{"formula": "AlN", "case": "H–N complex (Hᵢ–Nᵢ), charge +1, spin 1/2, about C1 symmetry, nucleus: Al with 4 N at 1.84 to 1.88 Å, 1.86 Å from the atom with the most spin", "xc": "HSE06 hybrid DFT", "remark": "the isotropic part lacks core polarization", "smallest-magnitude principal value of the ²⁷Al hyperfine tensor [MHz]": -21.4, "aluminum-27 A-tensor principal value ranked second by magnitude [MHz]": -22.6, "principal ²⁷Al hyperfine coupling of largest magnitude [MHz]": -23.1}